Calculated properties

Formula; Space group; System; Functional; Remark; Result
α-cristobalite SiO2(101) with 4.9 single silanols per nm²; -; band of the rock of SiH3 bonded to O (2 modes per cell) at the reacting site after the step O-H* + SiH3(NiPr2) → O-SiH3* + HNiPr2, 1.6 nm² cell; PBEsol; "such values missed their lab check in r2SCAN+rVV10; another conformer than in r2SCAN+rVV10; the product may have lower forms; less sure, as it couples to atoms that were held"; harmonic wavenumber (intensity-weighted mean) 704 cm-1
otherwise H-covered Si(111); -; "band of the Si-Si stretch of SiH2 bonded to Cl and Si (mixed with the motion of the slab's own bonds; one mode per cell) at the reacting site after the step SiH2Cl2(g) → SiH2Cl* + Cl* (at two neighbouring top atoms (bare Si and bare Si)), 1.2 nm² cell"; rev-vdW-DF2; "the product may have lower forms; less sure, as it couples to atoms that were held"; harmonic wavenumber 431 cm-1
Ru(0001) (clean); -; "band of the C-H stretch of CH3 bonded to N (the highest in wavenumber of 3 such; 2 modes per cell) at the reacting site after the step SiMe3* → SiMe2* + Me* (earlier: SiMe3(NMe2) dissociates at its bond to NMe2), lateral cell size 1.0 nm²"; r2SCAN+rVV10; "such values missed their lab check in r2SCAN+rVV10; the product may have lower forms"; "harmonic wavenumber (intensity-weighted mean) 2973 cm-1; anharmonic wavenumber (Morse estimate) 2825 cm-1; harmonic wavenumber with D in place of H 2179 cm-1"
diamond-cubic germanium; Fd-3m; complex formed by substitutional silicon and substitutional bismuth, at the measured lattice, charge +1, C3v symmetry, local vibrational mode: the 2nd highest of 2, mainly a stretch of Bi-Si; HSE06; -; harmonic wavenumber (64-site cell, one k-point) 338 cm-1
Mo(110) (clean); -; band of the N-H stretch of NH bonded to three Mo (one mode per cell) at the reacting site after the step NH2* → NH* + H* (earlier: NH2 is adsorbed alone), lateral cell size 1.1 nm²; PBEsol; "such values missed their lab check in r2SCAN+rVV10; the product may have lower forms"; harmonic wavenumber 3377 cm-1
β-Si3N4(10-10) with 4.5 NH2/nm² and 4.5 NH/nm²; -; band of the N-H stretch of weakly hydrogen-bonded NH bonded to Hf and Si (one mode per cell) at the reacting site after the step N-H* + Hf(NMe2)4 → N-Hf(NMe2)3* + HNMe2, lateral cell size 1.3 nm²; PBEsol; "such values missed their lab check in r2SCAN+rVV10; the product may have lower forms"; harmonic wavenumber 3393 cm-1